Simulation summary

compound	symmetry	system	functional	result
TaPd6Cu5	-	(010) surface slab, about 12 Å thick ({110} on the underlying tetragonal axes)	r²SCAN	calculated bandgap energy 0.00 eV
Rb4KI5	No. 139	-	r²SCAN	atomic volume 49.5 Å^3/atom